Calculated properties

formula & symmetry & theory & calculated band gap [eV] \\
\hline
Co2NiGe2 & Pmma & r2SCAN & 0.00 \\
Pb$_{2}$SeBr$_{2}$ & P$\bar{3}$m1, #164 & HSE06 & 2.00 \\
ordered InSb$_{0.75}$As$_{0.25}$ & I$\bar{4}$2m, #121 & HSEsol & 0.32 \\
BaGeTeO$_{6}$ & P312, #149 & HSE06 & 5.08 \\